Formula; Space group; Functional; Theoretical bandgap [eV]
Ag2F2SSeSr2; P4/nmm, No. 129; DD-RSH-CAM with spin-orbit coupling; 2.64